First-principles data

an adatom of K on free-standing monolayer InSe / hybrid DFT (HSE06) (remark: such sites, shapes and spins missed their lab check) / Δz of K above the outermost atomic plane (q = -1) 2.34 angstrom / K Bader charge, charge state -1 0.86 e